[PBEsol + harmonic transition-state theory on rescaled r2SCAN geometries and vibrations] TaC [Fm-3m], diffusion of interstitial H, in H2 at 1 bar, quantum tunnelling not included, treated as a dilute solid solution with no compound phases (remark: not checked against measurements): log10 permeability in atoms/(m·s) at 100 °C = -11.9, log10 permeability in atoms/(m·s) at 400 °C = 2.0, log10 permeability in atoms/(m·s) at 800 °C = 8.5
[HSE06 at r2SCAN's lattice] monoclinic HfO2, H_i–N_i complex, charge 0, C1 symmetry, local vibrational mode: the highest of 4, mainly a stretch of N-H: harmonic wavenumber ν̃ = 3452 1/cm
[HSE06] Lu2CoGa8 [P4/mmm], geometry optimized at the r²SCAN level: ρλ along the a axis at constant λ = 11.2 ×10⁻¹⁶ Ω m², ρ₀λ product along c (constant mean free path approximation) = 27.6 ×10⁻¹⁶ Ω m², resistivity times electron mean free path (same λ for all states, from the directional mean of the conductivity) = 14.0 ×10⁻¹⁶ Ω m²
[r2SCAN on PBEsol geometries] IrAl [Pm-3m], randomly placed interstitial O atoms, c = 6.1/100 per lattice site (remark: a cell changed shape, which a film might not allow; not fully relaxed): estimated relative weight of Ir states in the Fermi-level PDOS = 96 %, estimated relative weight of Al states in the Fermi-level PDOS = 2 %, estimated relative weight of O states in the Fermi-level PDOS = 2 %
[DD-PBE0 on HSE06 geometries] diamond cubic Si [Fd-3m], substitutional vanadium atom, charge -1, spin 1, about Td symmetry, nucleus: V with 4 Si at 2.44 to 2.45 Å, part of the defect and with the most spin: Voronoi spin population of the atom = 2.040 electrons
[PBEsol + transition-state theory with r2SCAN vibrations] Ni3Si [Pm-3m], stoichiometric composition (remark: the same calculation in r2SCAN missed its lab check on diffusion in compounds): activation energy for net-transport (not tracer) diffusion of Si at 300 °C = 3.67 eV, lg D of Si at 100 °C, mass-transport diffusivity rather than tracer diffusivity, D in cm² s⁻¹ = -49.5, lg D of Si at 300 °C, mass-transport diffusivity rather than tracer diffusivity, D in cm² s⁻¹ = -32.2, lg D of Si at 400 °C, mass-transport diffusivity rather than tracer diffusivity, D in cm² s⁻¹ = -27.4
[ωB97X-D3(BJ)] pre-reactive complex for gas-phase ligand exchange between SiH(CH3)3 and Al(CH3)3 to form Si(CH3)4 and AlH(CH3)2, multiplicity = 1: distance between the Si and H atoms whose bond is broken in the reaction = 1.51 Å, Mayer bond order for the silicon–hydrogen bond that undergoes cleavage in the reaction = 0.74, distance between the Al and C atoms whose bond is broken in the reaction = 1.97 Å, Mayer bond order for the aluminum–carbon bond that undergoes cleavage in the reaction = 1.04, separation of the silicon and carbon atoms between which the reaction forms a bond = 3.63 Å, Mayer bond order of the Si–C bond formed in the reaction = 0.00
[HSE06 at r2SCAN's lattice] alpha-quartz SiO2, point defect N_O, q = +1, point group C1: average distance between the defect N atom and 2 neighboring Si atoms = 1.804 Å
[B2GP-PLYP-D3(BJ)//ωB97X-D3(BJ)] the gas-phase ion-pair formation e⁻ + IrO(OH)2 → Ir(OH)2⁺ + O⁻ + e⁻ (remark: not checked against measurements; includes a large, rough spin-orbit shift): 0 K thermochemical threshold energy = 12.05 eV
[r2SCAN] monoclinic Ga2O3, In_Ga–Ga_i complex, charge state +1, at the Ga site coordinated by 6 O at 1.94–2.07 Å (remark: such values missed their lab check): initial-state O 1s core-level binding-energy shift relative to the perfect crystal (single atom 1.9 Å from the defect center, lower value of the 2 inequivalent sites at that distance) = 0.25 eV, initial-state chemical shift of the oxygen 1s binding energy, referenced to the perfect lattice, for the atom with the higher value of 2 distinct kinds lying 1.9 Å from the centre of the defect = 0.36 eV, initial-state chemical shift of the oxygen 1s binding energy for one atom 2.4 Å from the centre of the defect, referenced to the perfect lattice = 0.38 eV, initial-state chemical shift of the oxygen 1s binding energy for one atom 2.5 Å from the centre of the defect, referenced to the perfect lattice = 0.07 eV, initial-state O 1s core-level binding-energy shift relative to the perfect crystal, averaged over 2 atoms 2.9 Å from the defect center = 0.43 eV, initial-state O 1s core-level binding-energy shift relative to the perfect crystal, averaged over 2 atoms 3.1 Å from the defect center = 0.26 eV
[PBEsol ΔSCF on r2SCAN+rVV10 geometries] 0.25 ML O(hcp)/Ru(0001)-(2×2), Br atom (in Br2Si; bonded to Si) of reacted SiBr4 (split into Br2Si (on O and Ru) and 2 × Br (on Ru)), surface coverage 0.99 nm⁻² (remark: not checked against measurements; other products may be lower): Br 3d5/2 core-level shift (CLS) from Br bound to Si in gas-phase SiBr4 after conversion to the vacuum scale by adding the adsorbate-free surface's work function = -2.39 eV
[ωB97M-V//ωB97X-D3(BJ)] gas-phase addition pathway from MoO2Br2 + BCl3 to MoO(BCl2O)Br2Cl: Eckart-barrier tunneling enhancement factor at the highest saddle point at 100 °C = 1, Eckart-barrier tunneling enhancement factor at the highest saddle point at 200 °C = 1, Eckart-barrier tunneling enhancement factor at the highest saddle point at 300 °C = 1, Eckart-barrier tunneling enhancement factor at the highest saddle point at 400 °C = 1
[scalar-relativistic r2SCAN] single gas-phase pair of neutral C and Na atoms, lowest-energy state found, zero impact parameter, as a function of c.m. collision energy (remark: not checked against measurements): closest-approach distance at 1000 eV = 0.258 Å, closest-approach distance at 3000 eV = 0.1402 Å
[transition-state theory on HSE06-D3(BJ)//r2SCAN+rVV10] bare GaAs (001) face with the α variant of the centered 4×4 reconstruction, reaction SiH4(g) → SiH3* + H* (dissociative adsorption; SiH3 goes to the As atom and H to the Ga atom) at the two atoms of one dimer (bare Ga and bare As), site: central dimer of a block, cell area: 1.28 nm² (remark: r2SCAN+rVV10 missed its lab check on barriers): log10 of the rate in s⁻¹ per unoccupied site for gas-phase reactant at 1 Torr crossing the barrier at 400 °C = -2.0, log10 of the rate in s⁻¹ per unoccupied site for gas-phase reactant at 1 Torr crossing the barrier at 550 °C = -1.1, log10 of the rate in s⁻¹ per unoccupied site for gas-phase reactant at 1 Torr crossing the barrier at 700 °C = -0.4, common logarithm of the rate constant in s⁻¹ for the adsorbed reactant to cross the barrier at 400 °C = 4.1, common logarithm of the rate constant in s⁻¹ for the adsorbed reactant to cross the barrier at 550 °C = 5.5, common logarithm of the rate constant in s⁻¹ for the adsorbed reactant to cross the barrier at 700 °C = 6.5
[r2SCAN] InGaZnO4 in a low-density amorphous state at 4.75 g/cm³, Zn atom (bonded to 3 O; to 4 O without the defect; 2.28 Å from the defect) at an O vacancy (charge +2; the missing O was bonded to 1 In and 3 Zn; nearest metals In at 2.0 Å, Zn at 2.0 Å, Zn at 2.3 Å, Zn at 3.1 Å and Zn at 3.2 Å) (remark: such values missed their lab check; a learned potential made the glass): ⁶⁷Zn NQCC (C_Q) = 44.2 MHz, electric field gradient asymmetry parameter = 0.81
[optB88-vdW//rev-vdW-DF2] the reaction SiH2F* → SiHF* + H* on Si-terminated tetragonal MoSi2(112) (remark: the same calculation in rev-vdW-DF2 missed its lab check; the path may rise further; only an estimate, as no saddle converged): reaction barrier measured from the adsorbed reactant = 0.60 eV
[PBEsol] perovskite-type SrTiO3/CaTiO3 superlattice with (111) interfaces, 1 and 1 cation planes in turn, stress-free, space group Pmn21, pseudocubic axes a ≤ b ≤ c, single domain at 0 K and fixed strain (remark: the same calculation in r2SCAN+rVV10 missed its lab check; the cell is polar, so this may be a frozen ferroelectric's response; omits the quantum motion that keeps real SrTiO3 non-polar): out-of-plane dielectric constant between fields of ±1 MV/cm = 255, polarization induced by 1 MV/cm (normal to the layers, in the stiffer sense) = 12.65 μC/cm², energy density stored at 1 MV/cm (normal to the layers, in the stiffer sense) = 4.54 J/cm³, polarization induced by 1 MV/cm (normal to the layers, in the softer sense) = 32.40 μC/cm², energy density stored at 1 MV/cm (normal to the layers, in the softer sense) = 17.60 J/cm³
[r2SCAN ΔSCF on r2SCAN+rVV10 geometries] hydroxylated (-111) face of monoclinic-phase ZrO2 bearing 4.5 bridging OH groups per square nanometer, C atom (in C5HF6O2; bonded to O and 2 C; one of 2 alike) of reacted hexafluoroacetylacetone (enol) (split into C5HF6O2 (on Zr) and H (on O)), surface coverage 0.75 nm⁻² (remark: not checked against measurements; other products may be lower): initial-state part of the C 1s shift (relative to C bonded to O and 2 C in gaseous Hhfac, 1.23, 1.43 and 1.54 Å from its heavy neighbours) = -0.18 eV
[rev-vdW-DF2] clean Mo(110) single-crystal surface, ordered monolayer of the phosphonic acid C12H27O3P (R-PO(OH)2 → RPO3* + H2, R = dodecyl), 4.09 molecules/nm², 2 per cell: n(gauche) for the tail bonds = 0 per cell, avg. no. of bonds to substrate = 4 per molecule, average length of the bonds between the molecule's oxygen and surface molybdenum = 2.18 Å
[r2SCAN] Zr [P6_3/mmc], slip by 1/3[2-1-10] on (0001) (remark: not checked against measurements): unstable stacking-fault energy, relaxed only along the normal = 483 mJ/m², normalized displacement at the GSFE curve maximum, with atoms relaxed only normal to the fault plane = 0.5, peak restoring shear stress from the GSFE curve, normal-only relaxation = 5.34 GPa
[PBE0-D3(BJ)/SMD//B3LYP-D4] the aqueous cleavage of the Al-N bond of [Al(OH)3-NH2]⁻ (a cluster model of AlN in an alkali) by HF2⁻, 3 further explicit waters, etchant at 1 mol/L, a path on which the metal first binds the new group (remark: this method missed its lab check; continuum solvation is poor at so high a charge; includes the metal's uptake of water; the metal may hold too few waters): G_rel of the reactant complex (RC) at 25 °C, with the infinitely separated reactants set to zero = -38.2 kJ/mol, free energy of the Al–F bond-forming transition state TS1 relative to the isolated reactants at 25 °C = -19.3 kJ/mol, relative Gibbs energy ΔG of the intermediate (bond uncleaved, incoming non-water group bound to the metal, 25 °C, separated reactants as zero) = -69.1 kJ/mol, relative free energy of TS2 at 25 °C (Al-N cleavage, separated reactants taken as zero) = -60.1 kJ/mol, relative Gibbs energy of the post-reaction complex (25 °C, separated reactants as zero) = -76.9 kJ/mol
[ωB97M-V//PBE0-D3(BJ)] the gas-phase reaction MoF5 + SiH4 → MoHF4 + SiH3F (remark: not checked against measurements): enthalpy change of the reaction at 298 K = -31.4 kJ/mol, reaction Gibbs free energy at 298 K and 1 bar = -35 kJ/mol, reaction Gibbs free energy at 500 K and 1 bar = -38 kJ/mol, reaction Gibbs free energy at 700 K and 1 bar = -41 kJ/mol
[RPBE on rescaled rev-vdW-DF2 geometries] Ta in place of one Rh atom 5.2 Å below the Rh(110) surface (remark: the same calculation in rev-vdW-DF2 missed its lab check on pure metals): Ta_Rh defect formation energy with chemical potentials from solid Ta and solid Rh = -2.10 eV
[RPBE//r2SCAN+rVV10] (0001)-oriented α-Al2O3 with a hydroxylated surface, 15.3 bridge-bonded OH per nm², reaction O-H* + Hf(NEtMe)4 → O-Hf(NEtMe)3* + HNEtMe (first ligand exchange), 1.37 nm² simulation cell (remark: not checked against measurements): E_ads of the unreacted molecule (negative = bound) = 1.63 eV, reaction energy ΔE, separated reactants → separated products, at the most favorable site found = -0.09 eV, reaction energy to the adsorbed product state, referenced to the separated reactants, before desorption = 2.06 eV
[r2SCAN+rVV10//rev-vdW-DF2] an adlayer of CH on Si-terminated MnP-type RhSi(011) (axes b < a < c), 1.58 nm² cell (remark: not checked against measurements): mean energy of formation per adsorbate from CH4(g) and H2(g) at 0.6 per nm² = 2.06 eV
[r2SCAN ΔSCF on r2SCAN+rVV10 geometries] uncovered (111) face of iridium, surface Ir atom (bonded to 9 Ir, and to I of the adsorbate; level with the adsorbate-free surface's top heavy atom; one of 3 alike) beside reacted HI (split into I (on Ir) and H (on Ir)), surface coverage 0.98 nm⁻² (remark: its lab check passed, but had no case like this; other products may be lower): Fermi-referenced Ir 4f7/2 XPS binding energy calibrated to a single measured peak = 60.44 eV, Ir 4f7/2 core-level shift with respect to the substrate line = -0.37 eV, initial-state contribution to the substrate-referenced iridium 4f7/2 binding-energy shift = -0.39 eV, final-state term of ΔE_B(Ir 4f7/2) relative to the substrate peak = 0.02 eV
[r2SCAN] Al0.67Sc0.33N (wurtzite), Gd content 2.08% of cation sites, zero stress, single Al31Sc16GdN48 SQS, homogeneous polarization switching via the nonpolar h-BN-like phase: P_s along c (ΔP/2) = 109.8 μC/cm2
[r2SCAN-D4//ωB97X-D3(BJ)] gas-phase ion-pair formation e⁻ + ZrCl2(OMe) → ZrCl(OMe)⁺ + Cl⁻ + e⁻ (remark: not checked against measurements): 0 K thermochemical threshold energy = 8.23 eV
[PBEsol + transition-state theory with r2SCAN vibrations] Cu2Al3 [P-3m1], Cu vacancy (remark: the same calculation in r2SCAN missed its lab check on diffusion in compounds; a lower path may exist): log10 D_defect (cm²/s) at 300 °C, in-plane (⊥ c) = -14.2
[RPA+rSE@PBEsol//r2SCAN+rVV10] SiMe3(OMe) adsorbed on hydroxylated anatase TiO2(001), with 4.7 terminal OH per nm², non-dissociative adsorption, θ = 0.78 nm⁻² (remark: not checked against measurements; the real surface's reconstruction is left out): electronic adsorption energy ΔE_ads, exothermic negative = -0.89 eV
[rev-vdW-DF2] clean W(110) single-crystal surface, ordered monolayer of the phosphonic acid C12H24F3O3P (R-PO(OH)2 → RPO3H* + ½ H2, R = 12,12,12-trifluorododecyl), 4.04 molecules/nm², 2 per cell (remark: this kind of calculation missed its lab check; such changes were mostly too negative): work function shift relative to the uncoated surface = -1.82 eV
[r2SCAN+rVV10] unsupported 8-cation-layer (001) slab cleaved from ferroelectric o-Hf0.5Zr0.5O2 (Pca21), spontaneous polarization along c, Hf/Zr/Hf/Zr plane sequence, 2 H2O/26 Å² adsorbed on each face, 1 H⁺/26 Å² shifted from the + face to the − face (remark: not checked against measurements): average nearest-neighbour bond length in cation plane 7 starting from the polarisation's positive face = 2.139 Å, average nearest-neighbour bond length in cation plane 8 starting from the polarisation's positive face = 2.138 Å